Computed values

## B3 Cs1 F12 Mg1 (R-3, rhombohedral)
r²SCAN results
volume per atom: 16.2 A^3/atom

## Cr1 Fe6 Ge2 Mo3 (P3m1, trigonal)
r²SCAN results
ΔH_f: 0.01 eV per atom

## Br1 Gd1 I1(10-15) (P6_3mc, hexagonal)
r²SCAN+rVV10 results
remark: may be polar
surface energy: 0.44 J m-2

## lithium nitrate (P6_322, hexagonal)
r²SCAN results
magnetization M: 0.00 Bohr magnetons per atom

## Co3 In1 (P2_1/m, monoclinic)
r²SCAN results
remark: the magnetic order is undecided
maximum magnetic moment on an individual atom: 1.89 μB
spontaneous magnetization: 1.06 T
absolute spin polarisation at the Fermi level: 60 %
energy gain of the FM state over the most stable alternative spin configuration: 1 meV per magnetic atom

## C6 Si2 Ta1 Ti8 Tl1 (P-3m1, trigonal)
r²SCAN results
shear modulus: 129.5 GPa
Young modulus: 315 GPa

## Fr2AgInCl6 (Fm-3m)
HSEsol results
computed band gap E_g: 2.35 eV

## In1 Nb6 Se5 Te3(10-10) (P-6, hexagonal), different surface termination
r²SCAN results
surface energy: 0.64 J m-2

## As1 Li2 S4 Sc3 (R-3m, rhombohedral)
derived from the RPA on formation and cohesion (on r²SCAN's orbitals) results
RPA heat of formation per unit mass: 5.127 kJ/g

## Mn4 Mo1 Ta1 (P6_3mc, hexagonal), spin polarization neglected
r²SCAN results
ΔH_f: 0.16 eV per atom

## Cu1 Fe1 Mg1 O3 (P3m1, trigonal)
r²SCAN+U results
magnetization M: 0.00 Bohr magnetons per atom

## Cu4MgO5 (I4/m)
r²SCAN results
shear modulus: 70 GPa
Young modulus: 177 GPa

## Li1 N1 O1 Zr1 (Cmcm, orthorhombic)
r²SCAN+rVV10 results
volume per atom: 11.3 A^3/atom

## Co1 Pb1 (P4/nmm, tetragonal)
r²SCAN results
mass density: 10.53 g/cm^3
energy relative to competing phases: 49 meV per atom
energy of cohesion: 3.72 eV per atom
DOS at the Fermi level: 0.58 per eV per atom

## N21 Sc8 Ti10 (C2/m, monoclinic)
r²SCAN results
K_0: 205 GPa

## Fe2 Mn1 Sn1(110) (Cmcm, orthorhombic)
r²SCAN results
E_vac − E_F: 4.48 eV

## ErH2(BH4) (Pban)
HSE06+D3 results
mass density: 4.68 g/cm^3

## H30 Li6 Mn5 Nb4 (C2/m, monoclinic)
PBEsol+DMFT at 600 K with a fixed double counting results
percentage of magnetic-ion-derived states at the poorer edge of the DMFT gap E_g, reported as 0 if E_g is zero or set by a wide band: 0.00 %

## Fe3 Ni1 (P4/mmm, tetragonal)
r²SCAN results
volume per atom: 11.6 A^3/atom

## anti-Ruddlesden–Popper Ca4As2O (I4/mmm, tetragonal)
r²SCAN+rVV10 results
volume per atom: 22.4 A^3/atom

## Al1 Ba1 Ni2 (Cmme, orthorhombic)
r²SCAN results
remark: the magnetic order is undecided
maximum magnetic moment on an individual atom: 0.05 μB
spontaneous magnetization: 0.00 T
absolute spin polarisation at the Fermi level: 0.00 %

## rhombohedral BiFeO3 (R3c)
HSE results
magnetization M: 0.00 Bohr magnetons per atom
measured: BiFeO3 (perovskite): saturation moment per atom = 0.01 μB (in a saturating field, 5 K, weak ferromagnetism of canted antiferromagnet, epitaxial film, SQUID magnetometry)

## Li5 Ni1 O4 (Pmmn, orthorhombic)
r²SCAN+U results
K_0: 84 GPa

## Fe4 O7 Pb1 (P2_1/m, monoclinic)
HSE results
maximum magnetic moment on an individual atom: 3.97 μB
spontaneous magnetization: 0.00 T
energy gain of the FM state over the most stable alternative spin configuration: -261 meV per magnetic atom